{"compound": "methylated amorphous SiO₂ with 2.8 Si-CH₃/nm² and 1.4 OH/nm² (model of SiOCH)", "system": "reaction O-H* + Ru(C6H6)(chd) → O-Ru(chd)(C6H6·H)* (Ru(C6H6)(chd) = (benzene)(1,3-cyclohexadiene)ruthenium), surface cell area 1.45 nm², p = 10 Pa", "method": "transition-state theory on rev-vdW-DF2//r2SCAN+rVV10", "remark": "this method missed its lab check on sticking probabilities; a higher saddle may lie on the way; a lower path may exist; one patch of a glass that a learned potential made; the slab may have a lower form; with estimated vibrations", "log10 of the rate constant of the reaction from the adsorbed state in s⁻¹ (250 °C)": -1.8}